Task: estimate the HSE result for Na2CaNb4O8 (No. 13).
Answer: heat of formation -2.53 eV per atom